DFT results

| compound | symmetry | case | theory | remark | result |
|---|---|---|---|---|---|
| amorphous SiO2 surface with OH at an areal density of 4.1 nm⁻² | - | Al atom (in C3H7AlO; bonded to O, and to 3 O of the surface) of the adsorbed product of the step O-H* + O-AlMe(OiPr)* → (O)2Al(OiPr)* + CH4 (earlier: AlMe2(OiPr) monomer binds at O-H and loses Me as CH4), θ = 0.69 nm⁻² | r2SCAN+rVV10 | one small patch, and a learned potential made the glass; the surface is metastable, as it has a lower form; the product may have lower forms | r(Al-O) 1.71 Å; minimum Al–O bond distance to the substrate 1.70 Å; longest adsorbate–surface Al–O bond 1.94 Å; height above the topmost non-hydrogen atom of the adsorbate-free surface 0.2 Å |
| gas-phase reaction SiH2(NHtBu)2 → SiH(NHtBu) + tBuNH2 | - | - | transition-state theory on PBE0-D3(BJ) | not checked against measurements | log10 of the high-pressure-limit rate constant in s⁻¹ at 200 °C -17.5; log10 of the high-pressure-limit rate constant in s⁻¹ at 300 °C -12.1; log10 of the high-pressure-limit rate constant in s⁻¹ at 400 °C -8.3 |
| fluorine-passivated α-Al2O3(0001) with 15.3 fluorine atoms per nm² | - | ligand transfer F* + SiCl4 → Cl* + SiFCl3, which hands Cl to a top Al atom (originally bonded to 3 O and 3 F; already with 1 Cl in place of as many F), A = 1.37 nm² per surface cell | r2SCAN+rVV10 | not checked against measurements | adsorption energy of the reactant in the initial state, negative when bound -0.32 eV; reaction energy ΔE = E(separated products) − E(separated reactants), lowest-energy surface structure found 0.80 eV |
| h-BN | P6_3/mmc | boron-site molybdenum (Mo_B), using elemental reference phases for the atomic chemical potentials | HSE06 | a hybrid suits this metal reservoir poorly; not checked against measurements | formation energy with the Fermi level at midgap 6.97 eV; defect charge state q (EF at midgap) 1 e; energy of formation for net charge +2 with the electron chemical potential at the VBM 3.80 eV; energy of formation for net charge +1 with the electron chemical potential at the VBM 4.21 eV; energy of formation for net charge 0 with the electron chemical potential at the VBM 7.13 eV; energy of formation for net charge -1 with the electron chemical potential at the VBM 10.98 eV |
| amorphous In-Ga-Zn-O (In:Ga:Zn = 1:3:6) | - | O atom (bonded to 2 In, 1 Ga and 1 Zn; 2.62 Å from the defect) at interstitial H (charge -1; as a hydroxyl; nearest metals Zn at 2.4 Å, Zn at 2.7 Å, In at 2.7 Å, In at 2.7 Å and In at 2.8 Å) | HSE06 on r2SCAN geometries | such values missed their lab check; a learned potential made the glass; metals trap two of the electrons, and in HSE06 such forms are almost never as stable as charge +1; includes a lasting rearrangement of the glass | nuclear quadrupole coupling constant C_Q of ¹⁷O 1.66 MHz |
| Mn + Zn system (two neutral atoms in free space) | - | lowest unrestricted SCF solution located | scalar-relativistic r2SCAN | spin-contaminated, so the true ground state's may differ | 2M_S at R = 1.1 Å 1; 2M_S at R = 1.2 Å 1; 2M_S at R = 1.3 Å 3; 2M_S at R = 1.4 Å 3; 2M_S at R = 1.5 Å 3; 2M_S at R = 1.8 Å 5 |
| molybdenite (MoS2) | P6_3/mmc | molybdenum-site germanium (Ge_Mo) | HSE06 | - | transition level ε(0/1-) measured from the VBM 0.25 eV; transition level ε(0/1-) measured down from the CBM 1.20 eV; transition level ε(1-/2-) measured from the VBM 0.84 eV; transition level ε(1-/2-) measured down from the CBM 0.61 eV |
| monoclinic HfO2 | P21/c | C on O's site next to S on O's site, charge +4, at a 3-fold site of O, C1 symmetry, atom: the defect's C, with 2 O and 2 Hf as neighbours | r²SCAN | - | highest local vibrational mode (LVM) frequency with only this atom allowed to move 1083 cm-1; middle principal Einstein frequency of the atom with the rest of the lattice held fixed 965 cm-1; lowest vibrational wavenumber from the single-atom partial Hessian (all other atoms frozen) 551 cm-1 |
| V_O + S near the interface of a-Al2O3 on a-InGaZnO4 | - | a-InGaZnO4 side of interface 2, d = 0.7 Å | HISS | one site in one model; includes a wider rearrangement of the stack; an unsure charge correction; the same calculation in HSE06 missed its lab check | thermodynamic transition level ε(+4/0) relative to the valence band maximum of amorphous InGaZnO4 2.51 eV |
| SiHCl2(ads) → SiHCl(ads) + Cl(ads) on Si-terminated IrSi(011) (axes b < a < c) | - | - | rev-vdW-DF2 | not checked against measurements | reaction energy for separately adsorbed reactants and products -0.38 eV |
| B3 C1 Nb3 | Cmcm | crystal structure from r2SCAN, cell edges c, a, b in order of increasing length | PBEsol | - | ballistic conductance per unit area across the (111) plane 0.513 ×10¹⁵ S/m² |
| sublimation 1/3 Cu3(C5H7N2)3(s) → CuC5H7N2(g) (C5H7N2 has SMILES Cc1cc(C)[n-]n1) | - | molecular crystal, space group P-1, Z = 2 in the primitive cell | r2SCAN+rVV10//rev-vdW-DF2 | the same calculation in rev-vdW-DF2 missed its lab check on differences between like compounds | magnitude of the static lattice energy (vibrations neglected) 367.6 kJ/mol; approximate solid-to-gas enthalpy change at 298 K (static energy change − 2RT) 362.7 kJ/mol |
| hydroxylated monoclinic ZrO2(-111), with 4.5 bridging OH per nm² | - | C atom (in C5H9O2; bonded to 2 O and C) of reacted tBuCOOH (split into C5H9O2 (on Zr) and H (on O)), coverage 0.75 per nm² | r2SCAN ΔSCF on r2SCAN+rVV10 geometries | not checked against measurements; other products may be lower | initial-state part of the C 1s shift (relative to C bonded to 2 O and C in gaseous tBuCOOH) 0.26 eV |
| amorphous In-Ga-Zn-O (In:Ga:Zn = 1:3:2) | - | O atom (of a hydroxyl; neighbours Ga at 1.84 Å (which has 4 O), In at 2.17 Å (6 O); H at 0.997 Å; 1.0 Å from the defect) at interstitial H (charge +1; as a hydroxyl; nearest metals Zn at 2.4 Å, Ga at 2.4 Å, In at 2.7 Å, Zn at 3.1 Å and In at 3.1 Å), spectrum broadened by 1 eV, photon energies calibrated using the experimental ZnO peak | r2SCAN with a full core hole | such values missed their lab check; a learned potential made the glass | leading-edge position of the O K-edge XAS at σ_abs = 0.25 Mb 533.09 eV; center of gravity of the O K-edge absorption from 528 to 548 eV 539.83 eV; oxygen K-edge absorption peak energy (1st of 3 peaks) 535.5 eV; E_peak (O K-edge XAS, 2nd of 3 peaks) 539.8 eV; O K-edge XANES peak position (peak 3 of 3) 544.6 eV |
| SiH2Cl2 adsorbed on a clean amorphous InGaZnO4 surface | - | undissociated, 0.86 molecules/nm² | ωB97M-V//r2SCAN+rVV10 | not checked against measurements; one small patch, and a learned potential made the glass; at best metastable, as a reacted form is lower in r2SCAN+rVV10 | adsorption energy, defined as E(adsorbate/surface) − E(surface) − E(free adsorbate) -0.99 eV |
| Ta in bcc Mo (at the Σ13 (431)[-111] STGB) | - | 0.99 at/nm² of solute | r²SCAN | this method missed its lab check | solute segregation energy from its most stable site in bulk Mo to the most favourable segregation site (negative for exothermic segregation) -0.21 eV |